Calculated properties

* MgO6PbSn2 (R3): PBE hole mass (harmonic mean over directions) 2.020 m_e
* germanium difluoride (GeF2) (P212121), biaxially strained by -4.5% in the (100) plane: GLLB-SC hole mass (harmonic mean over directions) 1.698 m_e
* β-silicon nitride: mBJ hole mass (harmonic mean over directions) 1.320 m_e
* B4 magnesium oxide: PBE hole mass (harmonic mean over directions) 1.009 m_e
* ordered CuIn0.5Ga0.5S2 (I-4): PBEsol hole mass (harmonic mean over directions) 0.229 m_e
* In4N5Y (I4/m), +1.5% (001) biaxial strain, out-of-plane dimension fixed: r2SCAN hole mass (harmonic mean over directions) 0.570 m_e, energy relative to the unstrained cell 6.898 meV/atom, mean in-plane stress, positive in tension 5.780 GPa
* Ba2LaNbO6 (C2/m), +1% biaxial strain in the (001) plane: PBEsol hole mass (harmonic mean over directions) 1.583 m_e, energy relative to the unstrained cell 1.546 meV/atom, mean in-plane stress, positive in tension 1.698 GPa
* ordered Ga0.5Al0.5As0.5P0.5 (Pm), -3% [010] uniaxial strain: optB88-vdW hole mass (harmonic mean over directions) 0.226 m_e